Computed values

Ga2SeS (Pmn21) was studied in hybrid DFT (HSE06), where its calculated band gap equals 2.32 eV.
ZnGeO3 (Amm2, orthorhombic) (+2% strain applied along the [010] axis) was studied in HSEsol, where its calculated band gap equals 3.20 eV.
Ta4CP2N (P-3m1, trigonal) was studied in r2SCAN+SOC, where its calculated band gap equals 0.00 eV.
Within BEEF-vdW, Cu2SiTe2S (Cm, monoclinic) is found to have a calculated band gap of 0.00 eV.